{"compound": "rhombohedral ordered In₀.₈₇₅Ga₀.₁₂₅Se", "space_group": "R3m", "system": "donors: 5, acceptors: 5, bias: 0.3", "method": "Kwant, on bands from HSE06 with spin-orbit coupling", "tunneling current density at 0.3 V reverse bias [log₁₀ of A/cm²]": 5.7, "tunneling resistance-area product (RA) at zero bias [log₁₀ of Ω cm²]": -5.6, "peak forward tunneling current density [log₁₀ of A/cm²]": 4.1}